Calculated properties

MnFeZn4 (space group P4/mmm) by PBEsol -> elastic constant C13 104.3 GPa, elastic constant C33 143.5 GPa, elastic constant C44 76.73 GPa, largest spin moment on one atom 2.653 μB, Poisson's ratio (Hill average) 0.324, longitudinal speed of sound in a polycrystal 4.822 km/s
geikielite (MgTiO3) (space group R-3), -3.6% strain along the [1-100] axis, no transverse cell relaxation by AM05 -> calculated band gap 3.5 eV [observed: unstrained MgTiO3 (geikielite, R-3): band gap 3.7 eV]
Cu2Te2S (space group C2/m), +1.5% biaxial strain parallel to (001) by vdW-DF-cx -> volume 23 Å³ per atom
Cs2RbTlPd2S4 (space group Cm) by HSEsol -> volume 27 Å³ per atom
MnAuGa (space group P63/mmc) by HSE06 (remark: doubtful) -> volume 17 Å³ per atom
Co2Zn2Ge (space group P-3m1) by PBEsol (remark: without LO-TO splitting) -> highest zone-center phonon frequency 296 cm⁻¹
CaNiOS (space group Cmc21) by r²SCAN+rVV10 -> formation energy -1.7 eV per atom
Mo8SiGe3 (space group P422) by r²SCAN+SOC -> density of states within about 0.4 eV of the Fermi level 0.763 states/eV per atom